DFT results

1T-TaS2 (space group P-3m1, No. 164), Se-for-Ta substitution (Se(Ta)), 1 out of 9
functional: DFT (PBEsol)
remark: doubtful: it includes the strain energy of another functional's geometry
substitution energy: 4.2 eV

chalcopyrite CdSnAs2, Ru-for-Cd substitution (Ru(Cd)), 1 out of 8
functional: MS-PBEl
remark: doubtful
net spin moment of the cell: 0.247 μB
largest spin moment on one atom: 0.103 μB

Au2AgZn (space group R-3m, No. 166), (11-20) surface, d_slab = 8.6 Å
functional: r2SCAN+SOC
work function: 4.5 eV

CsUAgSe3 (space group Cmcm)
functional: PBEsol+SOC
density of states within about 0.4 eV of the Fermi level: 0.839 states/eV per atom
largest spin moment on one atom: 1.651 μB
largest orbital moment on one atom, in size: 2.645 μB

VPd2Zn (space group P4/mmm, No. 123), neutral Zn-site vacancy (v(Zn)), 32-atom supercell, referenced to the pure elements
functional: HSE06 hybrid DFT
remark: doubtful: it includes the strain energy of another functional's geometry
defect formation energy: 1.7 eV

Hf3TiMo8 (space group P-4m2, No. 115)
functional: PET-OMat-S (machine-learned potential)
bulk modulus: 197 GPa

WCrB2 (space group I4_1md, No. 109)
functional: HSE06 hybrid DFT
density of states within about 0.2 eV of the Fermi level: 0.293 states/eV per atom

FeSi-type PdAl, Cu-for-Pd substitution (Cu(Pd)), 1 out of 16
functional: OFR2
remark: doubtful: it includes the strain energy of another functional's geometry
substitution energy: 1.1 eV

CsK2InCl6 (space group R3), neutral In vacancy, 40-atom cell, from the pure elements
functional: MACE-MPA-0 (machine-learned potential)
defect formation energy: 6.6 eV

Hf2ZrN (space group Cmmm, No. 65), (100) surface, d_slab = 4.8 Å
functional: HSE06 hybrid DFT
density of states within about 0.2 eV of the Fermi level: 0.893 states/eV per atom

Zn2HfO4 (space group Pbam, No. 55), (010) surface, d_slab = 4.8 Å
functional: DFT-LDA
electron affinity: 3.4 eV

Sn2TeS6 (space group P-31m, No. 162), two-dimensional structure, N = 2 layers
functional: HSE06+D3
cleavage energy: 0.2 J/m²

La2RuFeSi4 (space group Amm2, No. 38)
functional: r2SCAN meta-GGA
bulk modulus: 114 GPa

RbKSe5 (space group Cm), neutral Se vacancy (4-fold site), 28-atom cell
functional: HLE17
calculated widest gap near the Fermi level: 1.066 eV
calculated gap between filled and empty levels: 0.000 eV

ZrPdGe (space group P2_1/m, No. 11), (010) surface, d_slab = 7.9 Å
functional: v2-sregTM
work function: 4.4 eV

In5Al3As8 (space group P222, No. 16), neutral Al on the In site (Al(In)) (site 3 of 4), 32 atoms per supercell
functional: HSE06 hybrid DFT
calculated widest gap near the Fermi level: 1.274 eV
calculated gap between filled and empty levels: 1.274 eV